When a neutral Ge-site vacancy (site 8 of 8) in Sn₃Ge₈Si (Cm) (36-atom cell, from the pure elements) is calculated with r²SCAN, the energy of formation is 1.6 eV.

When a (110)-oriented In₄AgLa₅ surface (P4/mmm) (7.8 Å film) is calculated with BEEF-vdW, the work function is 3.3 eV.

When the (100) surface of Ac4CoCl5 (Immm) (4.0 Å film) is calculated with HSE06, the calculated min. direct gap is 0.381 eV.

We ran HISS on neutral antisite Mg on the La sublattice in Ni₂LaMgSi₂ (P3̄m1) (24-atom cell) and found that its density of states N(E) averaged over approximately E_F ± 0.4 eV is 0.392 states/eV per atom.

We ran HSE06 on a neutral native Al interstitial in AlIn₂Sr₂ (C2/m) (30-atom cell) and found that its density of states N(E) averaged over approximately E_F ± 0.4 eV is 0.374 states/eV per atom.

We ran TASK on N substituting for O (next to 1 Si) in SnGeSi2O8 (P-4) (1 in 16) and found that its total magnetic moment per cell is 1 μ_B and its largest single-site spin moment (m_max) is 0.650 μ_B.

We ran r²SCAN on a (100)-oriented RhLaPF surface (P4/nmm) (3.9 Å film) and found that its nearest-neighbor distance averaged over all atoms is 2.373 Å, its separation of the film's two opposite outermost atomic planes is 2.660 Å and its shortest interatomic distance is 2.252 Å.

We ran PBEsol on Ta₂NaKO₆ (P4/mmm) and found that its volume per atom is 12 A^3/atom.

When In substituting for Al (site 2 of 2) in Ga2AlAs3 (R3) (1 in 4) is calculated with r²SCAN+D3(BJ)-ATM, the substitution energy E_sub is 0.6 eV.

When Ta₂BaNaO₆ (Cmmm) is calculated with PBEsol, the density of states N(E) averaged over approximately E_F ± 0.4 eV is 0.168 states/eV per atom.

We ran PET-OMat-S (machine-learned potential) on NiCo₂ (I4₁/amd) and found that its lowest ω_opt(Γ) (< 0 if imaginary) is 115.5 cm^-1.

When substitutional Sc on the Zr site (site 1 of 2) in a sheet of SnZr₄Se₁₀ (25% Sc) is calculated with r²SCAN, the calculated widest gap in the density of states around E_F is 0.729 eV and the calculated gap between the highest occupied and lowest unoccupied levels is 0.000 eV.

We ran PBEsol on a (11-20) film of ScCu4P2 (about 8 Å thick (on the ordered crystal's own axes), with Au for the outermost Cu) and found that its work function is 5.1 eV.

We ran HSE06 on K substituting for Sr in scheelite-type SrMoO4 (I41/a) (1 in 8) (remark: doubtful: it includes the strain energy of another functional's geometry) and found that its substitution energy E_sub is 6.4 eV.

When a neutral As-site vacancy (site 2 of 2) in Ga₄NAs₃ (Amm2) (32-atom cell, from the pure elements) is calculated with HSE06 (remark: doubtful: it includes the strain energy of another functional's geometry), the energy of formation is 1.8 eV.

When substitutional Na on the Sr site in ZrSrPI (R3m) (1 in 7) is calculated with r²SCAN, the unit-cell edge length a is 4.071 Å, the unit cell dimension c is 22.87 Å, the avg. dopant–NN distance (3 neighbors) is 2.852 Å and the atomic volume change ΔΩ/Ω_0 is -0.958 %.